We ran DFT-r2SCAN on substitutional W on the Al sublattice at the Σ5 (310)/[001] STGB in θ-CuAl2 (site of lowest segregation energy, one solute atom per 0.91 nm²) and found that its shortest W-Al distance from the solute is 2.61 Å, its shortest W-Cu distance from the solute is 2.71 Å, its Hirshfeld magnetic moment of the W solute is 0.00 μB and its Voronoi volume of the W solute is 15.2 Å³. We ran DFT-r2SCAN on W on Al sites at the coincidence-matched interface of N-terminated wurtzite AlN(000-1) with Al3Sc(111) (preferred site, area per solute 1.16 nm², surface cell ratio 4:13, relative rotation 13.9°, residual AlN strain 3.2% / 3.2%) (remark: an idealized interface, with no sites tried inside the AlN) and found that its shortest W-Al distance from the solute is 2.57 Å, its shortest W-Sc distance from the solute is 2.85 Å, its Bader charge of the W solute is -2.35 e and its Voronoi volume of the W solute is 16.6 Å³.